DFT results

HSE06 predicts that Sc4Zr2Al2SiC (space group I4/mmm) (remark: doubtful: it includes the strain energy of another functional's geometry) has an energy of mixing ΔE_mix (reference states: Sc2ZrAlC and Sc2ZrAlSi, both in space group P4/mmm) of -1.638 meV per atom.